Simulation summary

With HSE03, we obtain for monoclinic Sc<sub>2</sub>SbAsS<sub>6</sub> (Pm, #6) (remark: doubtful: it includes the strain energy of another functional's geometry) an energy relative to the composition-weighted average of ScSbS<sub>3</sub> and ScAsS<sub>3</sub> in their P21/m forms of 5.916 meV/atom.